Simulation summary

DFT (r2SCAN) gives a Si_Ru center in Ru2Al3 (space group I4/mmm, tetragonal) (1 in 10) a length of lattice vector a of 3.090 Å, a lattice parameter c of 14.26 Å, an avg. dopant–NN distance (14 neighbors) of 2.813 Å and an atomic volume change ΔΩ/Ω0 of 0.701 %.

DFT (r2SCAN) predicts that Cu2PdSiTe4 (space group I-42m, tetragonal) has a length of lattice vector a of 6.035 Å and a lattice parameter c of 11.47 Å.

hybrid DFT (HSE06) gives Sn substituting for Pb in BaPbTi2O6 (space group Amm2) (1 in 4) a length of lattice vector a of 3.852 Å, a b-axis length of 7.690 Å, a lattice parameter c of 9.302 Å, an avg. dopant–NN distance (8 neighbors) of 2.644 Å and an atomic volume change ΔΩ/Ω0 of 2.790 %.

r²SCAN+rVV10 gives a Fe_Bi center (site 4 of 4) in Bi8Te3 (space group C2/m, monoclinic) (1 in 24) a length of lattice vector a of 7.712 Å, a b-axis length of 4.429 Å, a lattice parameter c of 22.10 Å, an avg. dopant–NN distance (3 neighbors) of 2.827 Å and an atomic volume change ΔΩ/Ω0 of -2.389 %.

r²SCAN+D3(BJ) predicts that a Si_Al center in AuAlS2 (space group Ibam, orthorhombic) (1 in 8) has a length of lattice vector a of 6.395 Å, a b-axis length of 8.911 Å, a lattice parameter c of 5.946 Å, an avg. dopant–NN distance (4 neighbors) of 2.194 Å and an atomic volume change ΔΩ/Ω0 of -0.238 %.

DFT (r2SCAN) gives FrCrSe2 (space group R3m, rhombohedral) a length of lattice vector a of 3.914 Å and a lattice parameter c of 24.65 Å.

DFT (r2SCAN) predicts that a Ge_Ga center (next to 4 As) in In3Ga2P2As3 (space group Imm2, orthorhombic) (1 in 6) has a length of lattice vector a of 4.142 Å, a b-axis length of 4.152 Å, a lattice parameter c of 29.43 Å, an avg. dopant–NN distance (4 neighbors) of 2.534 Å and an atomic volume change ΔΩ/Ω0 of 1.078 %.

DFT (r2SCAN) predicts that Ru2CoCu (space group P-6m2, hexagonal) has a length of lattice vector a of 2.628 Å, a lattice parameter c of 8.401 Å, a mass density of 10.73 g/cm³, an average nearest-neighbor distance of 2.550 Å and a shortest interatomic distance of 2.523 Å.